Calculated properties

1. PtNiSi$_2$, (110)-oriented film, ~9 Å thick: PBEsol unit cell dimension a 4.619 angstrom, lattice parameter b 4.848 angstrom, mean NN distance 2.343 angstrom, z$_{max}$ − z$_{min}$ of the atomic positions 7.106 angstrom